Simulation summary

At the r2SCAN+rVV10 level, Al-doped SrZrO3 perovskite with 1 Al on Zr sites and 1 interstitial hydrogen per 8 f.u. (lowest-energy config. found, stress = 0, SG P1, pseudocubic a ≤ b ≤ c) (remark: not checked against measurements; the cell is polar, so this may be a frozen ferroelectric's response; includes local shifts around the defects) shows an ionic contribution to the polarization based on formal charges of 1.1 μC/cm². At the rev-vdW-DF2 level, Mg substituting for one Rh atom 4.5 Å beneath the stepped Rh(211) surface shows a Δz of Mg from the topmost clean-surface atoms (positive outward) of -4.54 angstrom, a shift of Mg from its lattice site of 0.01 angstrom, a distance from the magnesium atom to its nearest rhodium neighbor of 2.69 angstrom, a q_Bader(Mg) of 1.52 e and a maximum host-atom displacement of 0.04 angstrom. According to RPBE on rescaled rev-vdW-DF2 geometries, Pd in place of one Si atom in the top plane of the Si-terminated tetragonal WSi2(112) surface (remark: the same calculation in rev-vdW-DF2 missed its lab check on pure metals; metastable, as the impurity lies lower away from the site) has a substitution energy of Pd for Si relative to bulk Pd and bulk Si of -0.03 eV and an E_seg (vs. equivalent site 4.4 Å deep, negative when this site is preferred) of -2.00 eV. According to r2SCAN meta-GGA, polar orthorhombic (Pca21) Hf0.5Zr0.5O2 with Tb on 6.25% of the cation sites and compensating vacancies on 1.56% of the O sites (stress-free, one quasi-random Hf15Zr15Tb2O63 cell, uniform polarization reversal with oxygen crossing the cation planes, through Pbcm) (remark: the same calculation in r2SCAN+rVV10 missed its lab check; real films switch at far lower fields) has an intrinsic coercive field from the maximum slope of the switching path, forward of 17.8 MV/cm and an intrinsic coercive field from the maximum slope of the switching path, backward of 16.9 MV/cm. According to r2SCAN meta-GGA, a pair made of an Al-for-Ti substitution and the H interstitial in rutile titania (charge 0, C1 symmetry, local vibrational mode: the 2nd highest of 2, a bend or wag of H across its bond to O) (remark: the perfect host has unstable modes in r2SCAN) has a change in harmonic vibrational frequency on ¹⁸O labelling of one ¹⁶O lying 0.98 Å from the H of the defect of -1.7 cm^-1. According to r2SCAN on HSE06 geometries, a Tc-for-Al substitution in aluminum nitride (charge -2, spin 2, about Cs symmetry, nucleus: Al with 4 N at 1.81 to 1.90 Å, 3.24 Å from the atom with the most spin) has a ²⁷Al quadrupolar coupling constant of -5.00 MHz and a spin density integrated over the atom's Voronoi cell of 0.015 electrons. According to r2SCAN+rVV10, initially bare α-Al2O3(1-102), after adsorbing 8.2 HF per nm² (1.22 nm² cell) has an initial-state mean Bader charge of the surface aluminum atoms that go on to bond 1 added F of 2.58 e, a ⟨q_Bader⟩ after modification, surface Al coordinated by 1 added F of 2.61 e, an initial mean bond distance to back-bonded O neighbours, intact bonds, for surface Al that takes up 1 added F of 1.869 angstrom and a mean Al–O back-bond length after modification, intact back bonds of surface Al bonded to 1 added F of 1.945 angstrom. At the optB88-vdW//rev-vdW-DF2 level, molecularly adsorbed 1,3-cyclohexadiene on Ir (100) (1.19 nm² cell, chd: 1,3-cyclohexadiene) (remark: not checked against measurements) shows an E_ads per adsorbate at 0.8 nm⁻² (average, negative = bound) of -2.85 eV, an E_ads per adsorbate at 1.7 nm⁻² (average, negative = bound) of -2.83 eV, an E_ads per adsorbate at 2.5 nm⁻² (average, negative = bound) of -2.41 eV and an E_ads per adsorbate at 3.4 nm⁻² (average, negative = bound) of -2.24 eV.